First-principles data

Ca<sub>2</sub>S<sub>3</sub>O<sub>3</sub> in C2, monoclinic; HSE06; energy of formation: -1.46 eV per atom